Computed values

| Crystal | Case | Method | Remark | Result |
|---|---|---|---|---|
| gaseous InCl2(NiPr2) | name: dichloro(diisopropylamido)indium | G0W0@ωB97X-D3(BJ)//ωB97X-D3(BJ) | - | IE of occupied level 1, numbered from the top with degenerate levels merged 8.5 eV |
| gaseous CF3CH2 | name: 2,2,2-trifluoroethyl radical | G0W0@ωB97X-D3(BJ)//ωB97X-D3(BJ) | not checked against measurements | IE of occupied level 1, numbered from the top with degenerate levels merged 10.8 eV; IE of occupied level 2, numbered from the top with degenerate levels merged 14.4 eV; IE of occupied level 3, numbered from the top with degenerate levels merged 14.8 eV; IE of occupied level 4, numbered from the top with degenerate levels merged 15.3 eV; IE of occupied level 5, numbered from the top with degenerate levels merged 15.5 eV; IE of occupied level 6, numbered from the top with degenerate levels merged 15.8 eV |
| gaseous As(OEt)3 | name: triethoxyarsine | G0W0@ωB97X-D3(BJ)//ωB97X-D3(BJ) | - | IE of occupied level 1, numbered from the top with degenerate levels merged 9.7 eV; IE of occupied level 2, numbered from the top with degenerate levels merged 10.4 eV; IE of occupied level 3, numbered from the top with degenerate levels merged 10.6 eV; IE of occupied level 4, numbered from the top with degenerate levels merged 11.0 eV; IE of occupied level 5, numbered from the top with degenerate levels merged 11.3 eV; IE of occupied level 6, numbered from the top with degenerate levels merged 11.8 eV |
| gaseous Y(NH2)(OEt)2 | name: amidodiethoxoyttrium | G0W0@ωB97X-D3(BJ)//ωB97X-D3(BJ) | not checked against measurements | IE of occupied level 1, numbered from the top with degenerate levels merged 8.8 eV; IE of occupied level 2, numbered from the top with degenerate levels merged 9.8 eV; IE of occupied level 3, numbered from the top with degenerate levels merged 10.0 eV; IE of occupied level 4, numbered from the top with degenerate levels merged 11.7 eV; IE of occupied level 5, numbered from the top with degenerate levels merged 13.0 eV; IE of occupied level 6, numbered from the top with degenerate levels merged 13.2 eV |
| gaseous Fe(C2H4)(CO)4 | name: tetracarbonyl(ethylene)iron | G0W0@ωB97X-D3(BJ)//ωB97X-D3(BJ) | not checked against measurements | IE of occupied level 1, numbered from the top with degenerate levels merged 8.1 eV; IE of occupied level 2, numbered from the top with degenerate levels merged 8.2 eV; IE of occupied level 3, numbered from the top with degenerate levels merged 9.0 eV; IE of occupied level 4, numbered from the top with degenerate levels merged 9.3 eV; IE of occupied level 5, numbered from the top with degenerate levels merged 10.6 eV; IE of occupied level 6, numbered from the top with degenerate levels merged 13.0 eV |
| gaseous AsH(tBu) | name: (tert-butyl)hydridoarsenic | G0W0@ωB97X-D3(BJ)//ωB97X-D3(BJ) | not checked against measurements | IE of occupied level 1, numbered from the top with degenerate levels merged 8.5 eV; IE of occupied level 2, numbered from the top with degenerate levels merged 9.4 eV; IE of occupied level 3, numbered from the top with degenerate levels merged 9.7 eV; IE of occupied level 4, numbered from the top with degenerate levels merged 11.2 eV; IE of occupied level 5, numbered from the top with degenerate levels merged 11.4 eV; IE of occupied level 6, numbered from the top with degenerate levels merged 12.1 eV |
| gaseous Sn(NMe2)2 | name: bis(dimethylamido)tin | G0W0@ωB97X-D3(BJ)//ωB97X-D3(BJ) | - | IE of occupied level 1, numbered from the top with degenerate levels merged 7.7 eV |
| gaseous NiF(dmamp) | name: (1-dimethylamino-2-methyl-2-propoxo)fluoronickel | G0W0@ωB97X-D3(BJ)//ωB97X-D3(BJ) | not checked against measurements | IE of occupied level 1, numbered from the top with degenerate levels merged 9.1 eV; IE of occupied level 2, numbered from the top with degenerate levels merged 9.5 eV; IE of occupied level 3, numbered from the top with degenerate levels merged 9.6 eV; IE of occupied level 4, numbered from the top with degenerate levels merged 9.7 eV; IE of occupied level 5, numbered from the top with degenerate levels merged 10.2 eV; IE of occupied level 6, numbered from the top with degenerate levels merged 10.4 eV |
| gaseous NbOF3 | name: trifluorooxoniobium | G0W0@ωB97X-D3(BJ)//ωB97X-D3(BJ) | not checked against measurements | IE of occupied level 1, numbered from the top with degenerate levels merged 13.4 eV; IE of occupied level 2, numbered from the top with degenerate levels merged 13.6 eV; IE of occupied level 3, numbered from the top with degenerate levels merged 15.7 eV; IE of occupied level 4, numbered from the top with degenerate levels merged 16.2 eV; IE of occupied level 5, numbered from the top with degenerate levels merged 16.8 eV; IE of occupied level 6, numbered from the top with degenerate levels merged 17.2 eV |
| gaseous NiH(dmap) | name: (1-dimethylamino-2-propoxo)hydridonickel | G0W0@ωB97X-D3(BJ)//ωB97X-D3(BJ) | not checked against measurements | IE of occupied level 1, numbered from the top with degenerate levels merged 8.7 eV; IE of occupied level 2, numbered from the top with degenerate levels merged 9.2 eV; IE of occupied level 3, numbered from the top with degenerate levels merged 9.3 eV; IE of occupied level 4, numbered from the top with degenerate levels merged 9.6 eV; IE of occupied level 5, numbered from the top with degenerate levels merged 9.7 eV; IE of occupied level 6, numbered from the top with degenerate levels merged 10.2 eV |
| gaseous ScCl2(OEt) | name: dichloro(ethoxo)scandium | G0W0@ωB97X-D3(BJ)//ωB97X-D3(BJ) | not checked against measurements | IE of occupied level 1, numbered from the top with degenerate levels merged 11.0 eV; IE of occupied level 2, numbered from the top with degenerate levels merged 11.4 eV; IE of occupied level 3, numbered from the top with degenerate levels merged 11.6 eV; IE of occupied level 4, numbered from the top with degenerate levels merged 11.7 eV; IE of occupied level 5, numbered from the top with degenerate levels merged 12.3 eV; IE of occupied level 6, numbered from the top with degenerate levels merged 12.6 eV |
| gaseous Sn(nBu)Cl2 | name: butyldichlorotin | G0W0@ωB97X-D3(BJ)//ωB97X-D3(BJ) | not checked against measurements | IE of occupied level 1, numbered from the top with degenerate levels merged 8.7 eV; IE of occupied level 2, numbered from the top with degenerate levels merged 10.5 eV; IE of occupied level 3, numbered from the top with degenerate levels merged 11.0 eV; IE of occupied level 4, numbered from the top with degenerate levels merged 11.3 eV; IE of occupied level 5, numbered from the top with degenerate levels merged 11.6 eV; IE of occupied level 6, numbered from the top with degenerate levels merged 11.9 eV |